First-principles data

compound	space group	system	theory	remark	substitution energy [eV]
chalcopyrite cadmium germanium diarsenide	-	magnesium substitutional on germanium, site fraction 1/8	DFT-PBEsol	-	0.45
CaY3Ni8	Cm	Zn substituting for Ni (site 3 of 4), 1 in 24	SCAN+rVV10	doubtful: it includes the strain energy of another functional's geometry	-0.14
moissanite-6H (carborundum)	-	tellurium substitutional on silicon (site 1 of 3), site fraction 1/24	GAM	-	7.77
FeIr$_{3}$	P4/mmm	cadmium substitutional on iridium (site 1 of 2), site fraction 1/24	DFT-r2SCAN	doubtful: it includes the strain energy of another functional's geometry	0.94
ZrTa$_{4}$	I4/m	niobium substitutional on tantalum, site fraction 1/20	DFT-PBEsol	-	-0.07
ZrCu2Zn10	P-1	Mg substituting for Zn (10-fold site), 1 in 20	SOGGA	doubtful: it includes the strain energy of another functional's geometry	0.62
Sr2Au3Al6	P31m	La substituting for Sr, 1 in 6	DFT-HSE06	-	-0.86
Sn$_{5}$Te$_{6}$	C2/m	antimony substitutional on tin (site 1 of 3), site fraction 1/15	PET-OMAD-S (machine-learned potential)	doubtful: it includes the strain energy of another functional's geometry	0.25
SmAg2Si2	Fmmm	Sc substituting for Sm, 1 in 6	PET-OMat-S (machine-learned potential)	-	1.06
SrZrPdTe$_{3}$	P2$_{1}$/m	tin substitutional on palladium, site fraction 1/4	DFT-HSE06	doubtful: it includes the strain energy of another functional's geometry	2.23
SrCaSi4	P-3m1	Na substituting for Ca, 1 in 4	DFT-r2SCAN	-	1.28
L12 VPd$_{3}$	-	bismuth substitutional on vanadium, site fraction 1/8	DFT-HSE06	not the ground state; doubtful: it includes the strain energy of another functional's geometry	-1.30
AgCuF6	R-3	Au substituting for Cu, 1 in 4	PET-OMat-S (machine-learned potential)	-	0.72
Li$_{4}$Ca$_{3}$Si$_{2}$N$_{6}$	C2/m	phosphorus substitutional on nitrogen (4-fold site), site fraction 1/12	DFT-r2SCAN	-	1.71
CaIrO$_{4}$	P2$_{1}$/c	platinum substitutional on iridium, site fraction 1/4	r²SCAN+D3(BJ)-ATM	doubtful: it includes the strain energy of another functional's geometry	1.53
BiAlO$_{3}$	P4mm	titanium substitutional on aluminum, site fraction 1/8	DFT-r2SCAN	-	0.62